Calculated properties

| Formula | System | Theory | Remark | Result |
|---|---|---|---|---|
| gaseous PMe3 | name: trimethylphosphine | G0W0@ωB97X-D3(BJ)//ωB97X-D3(BJ) | not checked against measurements | EB of occupied level 8 (numbered from the HOMO, degenerate levels grouped) 22.4 eV; EB of occupied level 9 (numbered from the HOMO, degenerate levels grouped) 24.0 eV |
| gaseous AlFI2 | name: fluorodiiodoaluminium | G0W0@ωB97X-D3(BJ)//ωB97X-D3(BJ) | not checked against measurements | EB of occupied level 8 (numbered from the HOMO, degenerate levels grouped) 21.6 eV; EB of occupied level 9 (numbered from the HOMO, degenerate levels grouped) 36.4 eV |
| gaseous In(SiCl3)Cl2 | name: dichloro(trichlorosilyl)indium | G0W0@ωB97X-D3(BJ)//ωB97X-D3(BJ) | not checked against measurements | EB of occupied level 8 (numbered from the HOMO, degenerate levels grouped) 15.2 eV; EB of occupied level 9 (numbered from the HOMO, degenerate levels grouped) 18.3 eV; EB of occupied level 10 (numbered from the HOMO, degenerate levels grouped) 23.9 eV; EB of occupied level 11 (numbered from the HOMO, degenerate levels grouped) 24.5 eV; EB of occupied level 12 (numbered from the HOMO, degenerate levels grouped) 25.9 eV; EB of occupied level 13 (numbered from the HOMO, degenerate levels grouped) 26.0 eV |
| gaseous SbH(iPr)2 | name: hydridodiisopropylantimony | G0W0@ωB97X-D3(BJ)//ωB97X-D3(BJ) | not checked against measurements | EB of occupied level 8 (numbered from the HOMO, degenerate levels grouped) 15.0 eV; EB of occupied level 9 (numbered from the HOMO, degenerate levels grouped) 15.6 eV; EB of occupied level 10 (numbered from the HOMO, degenerate levels grouped) 17.0 eV; EB of occupied level 11 (numbered from the HOMO, degenerate levels grouped) 19.0 eV; EB of occupied level 12 (numbered from the HOMO, degenerate levels grouped) 19.5 eV; EB of occupied level 13 (numbered from the HOMO, degenerate levels grouped) 22.3 eV |
| gaseous GaCl2(OMe) | name: dichloro(methoxo)gallium | G0W0@ωB97X-D3(BJ)//ωB97X-D3(BJ) | not checked against measurements | EB of occupied level 8 (numbered from the HOMO, degenerate levels grouped) 15.8 eV; EB of occupied level 9 (numbered from the HOMO, degenerate levels grouped) 17.0 eV; EB of occupied level 10 (numbered from the HOMO, degenerate levels grouped) 22.5 eV; EB of occupied level 11 (numbered from the HOMO, degenerate levels grouped) 25.0 eV; EB of occupied level 12 (numbered from the HOMO, degenerate levels grouped) 25.4 eV; EB of occupied level 13 (numbered from the HOMO, degenerate levels grouped) 27.9 eV |